Calculated properties

| compound | space group | case | functional | result |
|---|---|---|---|---|
| cubic ordered Mg₀.₇₅Cd₀.₂₅O | Pm3̄m | - | GW (G0W0 from PBEsol) | calculated VBM–CBM gap 2.8 eV |
| hexagonal Sn₂Cu₃V₃ | P6̄m2 | at the lattice parameters of Mn₃Cu₃Sn₂ | DFT-PBEsol | density of states at the Fermi energy 0.766 states/eV per atom |